Simulation summary

PBEsol run on Σ11 (332)[1-10] symmetric tilt grain boundary in rock-salt MgO (remark: not checked against measurements) finished: work of separation = 3.61 J/m²
PBEsol run on Σ41 (338)[1-10] symmetric tilt grain boundary in bcc Nb (remark: not checked against measurements; may depend on the cell's size) finished: work of separation = 4.35 J/m²
r2SCAN run on the (22-41)[1-100] symmetric tilt grain boundary in hcp Os (remark: not checked against measurements) finished: work of separation = 6.37 J/m²
RPBE run on Σ53 (6-41)[11-2] symmetric tilt grain boundary in CsCl-type RuAl (remark: not checked against measurements) finished: work of separation = 3.04 J/m²
PBEsol run on W/W via interface, bcc (110) on both sides, with 3.5 H atoms/nm² at the interface, sequence from the lowest layer up, close-packed atomic rows parallel to each other (remark: the same calculation in r2SCAN missed its lab check; an idealized interface) finished: work of separation (at the weakest cut) = 6.21 J/m²
r2SCAN run on the Σ53 (720)[001] symmetric tilt grain boundary in diamond-cubic Si (remark: not checked against measurements) finished: work of separation = 2.64 J/m²
r2SCAN run on Σ11 (77-1)/(-5-57)[1-10] asymmetric tilt grain boundary in diamond-cubic Ge (remark: not checked against measurements; a lower structure may exist; may depend on the cell's size) finished: work of separation = 1.93 J/m²
r2SCAN run on rock-salt HfN Σ3 (22-1)/(001)[1-10] asymmetric tilt grain boundary (remark: not checked against measurements; a lower structure may exist; the cut leaves faces that lie above the crystal's plain ones) finished: work of separation = 3.35 J/m²
r2SCAN run on the Σ3 (22-1)/(001)[1-10] asymmetric tilt grain boundary in bcc Ta (remark: not checked against measurements) finished: work of separation = 4.63 J/m²
r2SCAN run on Σ9 (552)/(-1-12)[1-10] asymmetric tilt grain boundary in CsCl-type IrAl (remark: not checked against measurements) finished: work of separation = 3.16 J/m²
RPBE run on fcc iridium (111) junction containing 3.5 sulfur atoms per square nanometre at the interface, stack order from bottom to top, close-packed directions parallel, twin-related electrodes (remark: the same calculation in r2SCAN missed its lab check; an idealized interface; the parted faces rebuild) finished: work of separation (at the weakest cut) = 2.56 J/m²
r2SCAN run on (132) twin boundary in C54-structured TiSi2, lattice parameters labelled so that a < b < c (remark: not checked against measurements) finished: work of separation = 2.93 J/m²